DFT results

- BaPtBiSb [#63]: r²SCAN+rVV10 permittivity at 633 nm (ε1) -0.07, permittivity at 633 nm (ε2) 12
- TaRh3Zn2 [Cmmm]: DFT (r2SCAN) permittivity at 633 nm (ε1) 9.3, permittivity at 633 nm (ε2) 20
- Y3Ir4P4 [#71]: DFT (r2SCAN) permittivity at 633 nm (ε1) 8.5, permittivity at 633 nm (ε2) 15
- Ta2Ru5B2P [#127]: DFT (r2SCAN) permittivity at 633 nm (ε1) 19, permittivity at 633 nm (ε2) 25
- Ca2TiRh5Si2 [#127]: DFT (r2SCAN) permittivity at 633 nm (ε1) 3.2, permittivity at 633 nm (ε2) 17
- Mo4Al [#87]: DFT (r2SCAN) permittivity at 633 nm (ε1) 12, permittivity at 633 nm (ε2) 40
- La2Pt3ZnGe4 [P-4m2]: DFT (r2SCAN) permittivity at 633 nm (ε1) 2.2, permittivity at 633 nm (ε2) 12
- BaCaCuTe3 [Cmcm]: r²SCAN+rVV10 permittivity at 633 nm (ε1) 4.0, permittivity at 633 nm (ε2) 0.55